DFT results

formula  space group  case  lab value  functional  remark  result
MgBeZn2O4  I-42m, #121  (100) surface plane, thickness t = 4.4 Å  -  r²SCAN  -  ionization potential (IP) 5.7 eV
TaWS3Te  Cm  sheet, 1 layer  -  HSE06+D3(BJ)  doubtful  E_vac − E_F 5.9 eV
Cs3Rb2CuBi2  R-3m  -  -  PET-OMat-S (machine-learned potential)  -  VRH shear modulus G 4.68 GPa; isotropic Young's modulus in the Voigt–Reuss–Hill (VRH) scheme 12.31 GPa; C11 20.94 GPa; C12 9.02 GPa; C13 3.42 GPa; C33 26.78 GPa
CaTaNO2  I4/mcm, #140  (100) surface plane, thickness t = 5.4 Å  -  r²SCAN  -  EA 2.4 eV
HfZrSn2S8  I-4m2, #119  neutral hafnium self-interstitial, periodic cell with 24 atoms  -  DD-r2SCANH  -  computed max. energy gap near E_F 0.501 eV; computed energy gap between occupied and unoccupied states 0.501 eV
TaAu4  C2/m  Cr substituting for Ta, 1 in 6  -  PET-OMat-S (machine-learned potential)  -  substitution energy E_sub -0.3 eV
Cd3S2Te  P3m1, #156  (11-20) surface plane, thickness t = 6.4 Å  -  r²SCAN  -  EA 3.9 eV
ScZr2N3  P-3m1, #164  (10-10) surface plane, thickness t = 5.5 Å  -  GGA-PBEsol  -  E_vac − E_F 3.9 eV
Ru  R-3m, #166  (11-20) surface plane, thickness t = 5.4 Å  -  SG4  -  DOS within ~0.2 eV of E_F 1.227 states/eV per atom
SrTiP2O8  C2/c, #15  -  SrTiP2O8 (phase not stated): optical gap = 3.6 eV (UV absorption edge, UV-Vis absorption)  HSE  -  computed max. energy gap near E_F 4.608 eV; computed energy gap between occupied and unoccupied states 4.608 eV
Ca4Ir4Ru3Au  P2/m, #10  -  -  r²SCAN  -  DOS within ~0.4 eV of E_F 0.957 states/eV per atom; VRH shear modulus G 48.38 GPa; isotropic Young's modulus in the Voigt–Reuss–Hill (VRH) scheme 131.6 GPa; VRH Poisson's ratio 0.360; longitudinal sound speed in the polycrystalline material 4.493 km s⁻¹; polycrystalline transverse sound velocity 2.100 km s⁻¹
Sc4Ir7Ge6  Im-3m, #229  zinc-on-germanium substitution, substitution level 1/12  -  PET-OMAD-S (machine-learned potential)  -  substitution energy E_sub 1.2 eV
Ba2CuZn7  P-4m2, #115  gallium-on-zinc substitution (site 2 of 5), with 14.3% gallium  -  GGA-PBEsol  -  DOS within ~0.4 eV of E_F 0.579 states/eV per atom
rock-salt InAs  Fm-3m, #225  (110) surface plane, thickness t = 8.0 Å  InAs (F-43m): surface energy = 0.43 J/m² (single crystal, (110) face, indentation)  HSE  doubtful: it includes the strain energy of another functional's geometry  E_surf 0.5 J/m^2
HfGeS  P4/nmm, #129  aluminum-on-germanium substitution, substitution level 1/8  -  r²SCAN  -  substitution energy E_sub -0.1 eV
Y2Ni4GeAs3  P-4m2, #115  -  -  HSE  -  C33 187.5 GPa; C44 47.35 GPa; VRH Poisson's ratio 0.350
MgZn2Al2  I4/mmm, #139  (100) surface plane, thickness t = 9.7 Å  -  TM  doubtful: it includes the strain energy of another functional's geometry  E_surf 1.3 J/m^2
K2Pt  Fm-3m, #225  cesium-on-potassium substitution, substitution level 1/16  -  LDA  doubtful: it includes the strain energy of another functional's geometry  substitution energy E_sub -0.2 eV
Ca3IrO6  R-3  -  -  GGA-PBEsol  -  atomic volume 14 Å3/atom
ZrTi2TaGe2  P4mm  neutral Ti vacancy, 24-atom cell  -  r²SCAN  -  average outward movement of the atoms coordinating the defect site -0.091 Å; greatest distance moved by any host atom 0.215 Å
Ag2ClBr  Fmm2  (100) surface, 16.8 Å film  -  HSE  -  computed bandgap energy 2.9 eV
L12 CrPt3  -  palladium-on-chromium substitution, with 25% palladium  -  r²SCAN  -  DOS within ~0.4 eV of E_F 1.172 states/eV per atom; spin polarization around the Fermi energy 36.64 %; cell spin magnetic moment 9.07 μB; highest spin moment of any atom 3.192 μB
Y3RhSi3  P-1, #2  platinum-on-rhodium substitution, substitution level 1/4  -  optB88-vdW  doubtful: it includes the strain energy of another functional's geometry  substitution energy E_sub -0.3 eV
TiPd2  I4/mmm, #139  -  -  r²SCAN  -  DOS within ~0.4 eV of E_F 0.596 states/eV per atom